First-principles data

With HSE06, we obtain for Sn on the Nb site in Ba3SrNb2O9 (space group No. 164) (1 out of 4) a calculated maximum bandgap in the neighbourhood of the Fermi energy of 3.425 eV, a calculated energy gap between occupied and unoccupied states of 0.000 eV, a total magnetization of the cell of 1 μ_B and a maximum local spin moment of 0.310 μ_B.